First-principles data

Task: estimate the HSE06 result for hydrogen interstitial near the interface between monoclinic HfO2(001) and amorphous SiO2 (site in a-SiO2 at 4.4 Å from interface no. 2, bound to 1 O in the +1 state and to 1 Si in the -1 state) (remark: one site in one model).
Answer: net spin magnetic moment in charge state 0 1 μB, IAO charge on the hydrogen atom (q = 0) 0.00 e and Hirshfeld spin population of the most spin-polarized atom, H, charge state 0 0.83 μB

Q: What does r2SCAN+rVV10 give for the ligand transfer O* + Hacnac → O-H* + acnac* (acnac = 4-iminopent-2-en-2-olate), which hands acnac to a top Zn atom (originally bonded to 3 O) on bare (10-10) surface of wurtzite ZnO (A = 1.34 nm² per surface cell) (remark: not checked against measurements)?
A: The ΔE‡ relative to the adsorbed state is 0.22 eV, the apparent activation barrier relative to the separated reactants is -1.65 eV and the transition-state energy relative to the final state, ETS − EFS is 0.03 eV.